Calculated properties

Compound; Space group; Functional; ΔEf [eV per atom]; experiment
RbPd2AuS4; Cmmm; r²SCAN+rVV10; -0.49; -
SrOs₂P₂; #139; DFT-PBE; -0.65; -
Li5CuSe3; I-4m2; r²SCANh; -1.24; -
Na₄HgP₂; #166; r²SCAN+rVV10; -0.45; -
Mn₃Fe₂Se₆; #21; DFT-r2SCAN; -0.64; -
NaMn₂SbTe; #109; DFT-HSE06; -0.61; -
Nd₂BC; #12; r²SCAN+rVV10; -0.41; -
C₆N₄Cl₄; #12; r²SCAN+D4; 0.02; -
YMn₃O₆; #12; DFT-r2SCAN; -2.52; -
CdTiO3; P21/c; DFT-r2SCAN; -2.48; CdTiO3 (phase not stated): formation enthalpy = -1231.8 kJ/mol (298 K)
GdCuOSe; #129; DFT-PBE; -1.95; -
K4PtH2; R-3m; DFT-HSE06; -0.07; -
V3SbH4; P4/mmm; DFT-r2SCAN; -0.17; -
SrGeO3; Pm-3m; DFT-r2SCAN; -2.44; -
CuBe8C4; Pm-3m; r²SCAN+rVV10; 0.28; -
YIrB; #109; DFT-r2SCAN; -0.74; -